Computed values

Crystal	Symmetry	Theory	Result
monoclinic ZnV3O8	Cm, #8	r2SCAN+U	magnetic polarization J 0.085 T
cubic HfZrFeCu	F-43m, #216	r2SCAN meta-GGA	magnetic polarization J 0.055 T; degree of spin polarisation at the Fermi energy -2 %
monoclinic Sr6Pd2N	P2_1/c, #14	r2SCAN meta-GGA	magnetic polarization J 0.017 T; degree of spin polarisation at the Fermi energy -25 %
rhombohedral Np2Ir3Zn	R-3m, #166	r2SCAN meta-GGA	magnetic polarization J 0.79 T; degree of spin polarisation at the Fermi energy 44 %
orthorhombic Fe5NiPt6	Cmmm, #65	r2SCAN meta-GGA	magnetic polarization J 1.38 T; degree of spin polarisation at the Fermi energy -45 %
hexagonal Y6AgGe2	P-62m, #189	r2SCAN meta-GGA	magnetic polarization J 0.18 T; degree of spin polarisation at the Fermi energy 68 %
PdPt3Ag2	P-3m1	r2SCAN meta-GGA	magnetic polarization J 0.077 T; degree of spin polarisation at the Fermi energy -32 %
rhombohedral Ca2Ir3O8	R-3m, #166	r2SCAN meta-GGA	magnetic polarization J 0.068 T; degree of spin polarisation at the Fermi energy -71 %
Y12Co5Te	Immm	r2SCAN meta-GGA	magnetic polarization J 0.050 T; degree of spin polarisation at the Fermi energy 24 %
tetragonal CrNi9Ge2	P4/mmm, #123	r2SCAN meta-GGA	magnetic polarization J 0.17 T; degree of spin polarisation at the Fermi energy 46 %
rhombohedral BaLa(BO3)2	R-3, #148	r2SCAN meta-GGA	magnetic polarization J 0.074 T; degree of spin polarisation at the Fermi energy -100 %
monoclinic C8H14CuO12	P2_1, #4	r2SCAN+rVV10	magnetic polarization J 0.039 T
K3V5S10	P1	r2SCAN meta-GGA	magnetic polarization J 0.24 T
monoclinic Pb3CuGe5O14	C2/c, #15	r2SCAN meta-GGA	magnetic polarization J 0.037 T
D03 Fe3Ni	-	r2SCAN meta-GGA	magnetic polarization J 2.36 T; degree of spin polarisation at the Fermi energy -60 %
Ni4AuGa	C2/m	r2SCAN meta-GGA	magnetic polarization J 0.24 T; degree of spin polarisation at the Fermi energy -63 %
trigonal BaEu2I6	P-31m, #162	r2SCAN+rVV10	magnetic polarization J 0.38 T
triclinic Sc12Os3Br16	P-1, #2	r2SCAN+rVV10	magnetic polarization J 0.054 T
tetragonal Li4Ba2InSb3	P-4m2, #115	r2SCAN+rVV10	magnetic polarization J 0.037 T; degree of spin polarisation at the Fermi energy 25 %
triclinic CuNi2IrO6	P1, #1	r2SCAN+U	magnetic polarization J 0.23 T
tetragonal La2Rh2AsPO2	P4mm, #99	r2SCAN meta-GGA	magnetic polarization J 0.049 T; degree of spin polarisation at the Fermi energy 35 %
triclinic Ca3Cr3(PO4)4	P-1, #2	r2SCAN+U	magnetic polarization J 0.14 T
hexagonal MgMn3Fe3P4	P-6m2, #187	r2SCAN meta-GGA	magnetic polarization J 0.95 T; degree of spin polarisation at the Fermi energy 90 %
monoclinic Tl2BaMnCl6	P2_1/c, #14	r2SCAN+U+rVV10	magnetic polarization J 0.20 T
triclinic NaTi4O8	P-1, #2	r2SCAN+U	magnetic polarization J 0.079 T
monoclinic Na2CrCl6	P2_1/c, #14	r2SCAN+U	magnetic polarization J 0.11 T
tetragonal Sr8ZnBi5	I-4, #82	r2SCAN+rVV10	magnetic polarization J 0.023 T; degree of spin polarisation at the Fermi energy 100 %
rhombohedral K2IrTa3O12	R-3m, #166	r2SCAN meta-GGA	magnetic polarization J 0.084 T; degree of spin polarisation at the Fermi energy 100 %
cubic HfNi4Sn	F-43m, #216	r2SCAN meta-GGA	magnetic polarization J 0.060 T; degree of spin polarisation at the Fermi energy 28 %
orthorhombic La4NiCl5	Immm, #71	r2SCAN+rVV10	magnetic polarization J 0.061 T; degree of spin polarisation at the Fermi energy 33 %
orthorhombic RhPt	Pmmn, #59	r2SCAN meta-GGA	magnetic polarization J 0.093 T; degree of spin polarisation at the Fermi energy 18 %
hexagonal YNi3Pt2	P6/mmm, #191	r2SCAN meta-GGA	magnetic polarization J 0.24 T; degree of spin polarisation at the Fermi energy -50 %